First-principles data

NiCu in Cmmm, No. 65; WC (remark: doubtful); density of states within about 0.2 eV of the Fermi energy: 0.866 states/eV per atom
CsCl-type LaHg in Pm-3m; PBEsol+D3(BJ); density of states within about 0.2 eV of the Fermi energy: 1.289 states/eV per atom; avg. Fermi velocity v_F: 3.861 10⁵ m/s
WMoC2 in Pmm2, No. 25, uniaxial strain ε = -1.6% along [010]; PW91; density of states within about 0.2 eV of the Fermi energy: 0.184 states/eV per atom; avg. Fermi velocity v_F: 5.142 10⁵ m/s
L12 Pd3Fe in Pm-3m; DFT-PBE (remark: doubtful); density of states within about 0.2 eV of the Fermi energy: 0.867 states/eV per atom
CsCl-type AuLi in Pm-3m; DFT (LDA); density of states within about 0.2 eV of the Fermi energy: 0.241 states/eV per atom; avg. Fermi velocity v_F: 10.95 10⁵ m/s
MoReS4, sheet, -0.5% uniaxial strain along a shortest lattice vector; DFT (LDA); density of states within about 0.2 eV of the Fermi energy: 0.480 states/eV per atom
Pt2PdNiGe4 in Pm, No. 6; SCAN; density of states within about 0.2 eV of the Fermi energy: 0.295 states/eV per atom
MnZnSe2 in P-6m2, No. 187; DFT-PBEsol (remark: doubtful); density of states within about 0.2 eV of the Fermi energy: 0.191 states/eV per atom; electron spin polarization in an energy window around E_F: 6.80 %
Mo6PtAl in Pm-3, +2% uniaxial strain along [001]; DFT-r2SCAN (remark: doubtful); density of states within about 0.2 eV of the Fermi energy: 0.565 states/eV per atom
Pt2CuAl in P4/mmm, No. 123, uniaxial strain ε = +1.5% along [110]; DFT (LDA); density of states within about 0.2 eV of the Fermi energy: 0.178 states/eV per atom; avg. Fermi velocity v_F: 6.282 10⁵ m/s; strain-induced change in total energy: 2.115 meV per atom; axial stress under uniaxial loading (tensile positive): 3.585 GPa
TiPd2Cd in P4/mmm; DFT-PBE; density of states within about 0.2 eV of the Fermi energy: 0.817 states/eV per atom; avg. Fermi velocity v_F: 3.223 10⁵ m/s
HgAuAlO4 in R3m; DFT-PBEsol; density of states within about 0.2 eV of the Fermi energy: 0.310 states/eV per atom
TaMoS4, free-standing 2D crystal, at the lattice parameters of TaMoSe4; DFT-PBEsol; density of states within about 0.2 eV of the Fermi energy: 0.382 states/eV per atom
Ga3NPAs in P3m1, No. 156, at the lattice parameters of Al3NPAs; DFT-PBEsol; density of states within about 0.2 eV of the Fermi energy: 0.088 states/eV per atom
TiMoSe2S2 in P-6m2, -3% biaxial strain in the (0001) plane, other dimensions held; PBE+D3(BJ); density of states within about 0.2 eV of the Fermi energy: 0.289 states/eV per atom; strain-induced change in total energy: 21.41 meV per atom; direction-averaged in-plane stress σ_ip (positive for tension): -6.083 GPa
HfVSi2 in Pmmm, No. 47; optB88-vdW; density of states within about 0.2 eV of the Fermi energy: 0.718 states/eV per atom
PtAgCu2 in P2; DFT-r2SCAN; density of states within about 0.2 eV of the Fermi energy: 0.340 states/eV per atom
InCuSn in I4/mmm, on the lattice of AgCuSn; PBE+D3(BJ); density of states within about 0.2 eV of the Fermi energy: 0.332 states/eV per atom
PdSn4 in Ccce; DFT-PBE; density of states within about 0.2 eV of the Fermi energy: 0.340 states/eV per atom
ScCu2 in I4/mmm, at 15 GPa; DFT-r2SCAN; density of states within about 0.2 eV of the Fermi energy: 0.325 states/eV per atom; avg. Fermi velocity v_F: 5.601 10⁵ m/s
SiSn in Pm; DFT (LDA) (remark: doubtful); density of states within about 0.2 eV of the Fermi energy: 0.044 states/eV per atom
Co3Ru3Ni2 in Pmm2, No. 25; LAK; density of states within about 0.2 eV of the Fermi energy: 0.918 states/eV per atom; electron spin polarization in an energy window around E_F: -7.04 %; max. atomic spin moment m_s: 1.982 μB
ZrNb2TiSi4 in Pmm2, No. 25, pressurized to 5 GPa; DFT-PBE; density of states within about 0.2 eV of the Fermi energy: 0.539 states/eV per atom
SrPdGa3 in Cmcm, No. 63, uniaxial strain ε = +2% along [100]; WC; density of states within about 0.2 eV of the Fermi energy: 0.305 states/eV per atom
Ca2CuO2Cl2 in I4/mmm, No. 139; PBE+D3(BJ); density of states within about 0.2 eV of the Fermi energy: 0.126 states/eV per atom
SrCaMn2O6 in Fm-3m, No. 225, at the lattice parameters of SrCaTi2O6; DFT-PBEsol (remark: doubtful); density of states within about 0.2 eV of the Fermi energy: 0.358 states/eV per atom; electron spin polarization in an energy window around E_F: 77.77 %
ZrNbMo2N4 in P2/m, +1.5% biaxial strain in the (001) plane, other dimensions held; DFT-PBEsol; density of states within about 0.2 eV of the Fermi energy: 0.340 states/eV per atom; strain-induced change in total energy: 10.46 meV per atom; direction-averaged in-plane stress σ_ip (positive for tension): 10.22 GPa
Ni2PtPd in I4/mmm; PW91; density of states within about 0.2 eV of the Fermi energy: 1.495 states/eV per atom; avg. Fermi velocity v_F: 2.566 10⁵ m/s; electron spin polarization in an energy window around E_F: -65.67 %; max. atomic spin moment m_s: 0.781 μB
Ni3Ag3In2 in Pm; DFT-PBE; density of states within about 0.2 eV of the Fermi energy: 0.561 states/eV per atom
B2 CoFe in Pm-3m, No. 221; DFT-PBEsol; density of states within about 0.2 eV of the Fermi energy: 0.704 states/eV per atom; avg. Fermi velocity v_F: 3.906 10⁵ m/s; electron spin polarization in an energy window around E_F: -54.82 %; max. atomic spin moment m_s: 2.801 μB [experiment: ordered moment 3 μB (CuZn type, for Fe, ordered state)]
Ni2Cu3Al5 in P4/mmm, No. 123, shear strain of +3% between the [001] and [100] directions; DFT-PBE; density of states within about 0.2 eV of the Fermi energy: 0.226 states/eV per atom; strain-induced change in total energy: 3.512 meV per atom; shear stress τ: 3.034 GPa
Pt4Pd2GeSi2 in Immm, +1.5% uniaxial strain along [010]; DFT-PBEsol; density of states within about 0.2 eV of the Fermi energy: 0.300 states/eV per atom; strain-induced change in total energy: 1.373 meV per atom; axial stress under uniaxial loading (tensile positive): 1.919 GPa